First-principles data

Compound, Space group, Functional, Average As nearest-neighbor distance [Å]
Al4BSb2As3, Imm2, GGA-PBEsol, 2.397